formula & space group & case & method & remark & result \\
\hline
Pb7S3Se4 & C2/m, monoclinic & P at the S position (P_S) (site 1 of 2), 1/9 substitution & r2SCAN & - & cell parameter a 7.440 Å; b lattice parameter 4.267 Å; c-axis length 24.88 Å; mean dopant–neighbour distance over the 6 closest atoms 2.916 Å; relative change in mean atomic volume -0.565 % \\
CaRhAl5 intermetallic & P4/mmm, tetragonal & Zr at the Ca position (Zr_Ca), 1/4 substitution & TM & doubtful: it includes the strain energy of another functional's geometry & energy of substitution -1.68 eV \\
Cs2SeS2 & Cmc21, orthorhombic & - & PBEsol0 & - & calculated widest gap in the density of states around EF 2.829 eV; calculated energy gap between occupied and unoccupied states 2.829 eV \\
MgMnGe (magnesium manganese germanide) & P4/nmm, tetragonal & (100) surface, 5.7 Å thick film & LDA & - & near-Fermi-level density of states (DOS, window half-width ≈ 0.2 eV) 0.686 states/eV per atom; spin polarization near the Fermi level -4.70 %; largest local magnetic moment (spin contribution) 3.280 Bohr magnetons \\
Mo3B2 (molybdenum boride) & P4/mbm, tetragonal & Nb at the Mo position (Nb_Mo) (12-fold site), 1/18 substitution & PET-OMat-S (machine-learned potential) & - & energy of substitution -0.20 eV \\
Sc2GeTe & R3m, rhombohedral & (11-20) surface, 7.9 Å thick film & MS-B86bl & - & work function 3.79 eV \\
Al2VO5 (aluminum vanadium oxide) & Cmcm, orthorhombic & (001) surface, 4.8 Å thick film & r2SCAN+D3(BJ)-ATM & - & ionization potential 4.09 eV \\
LiSrBi intermetallic & Pnma, orthorhombic & (100) surface, 4.0 Å thick film & r2SCAN+D4 & doubtful: the cells may differ in a second way, such as a distortion that only some of them made, so their differences needn't come from the stated change & surface energy 0.60 J m-2 \\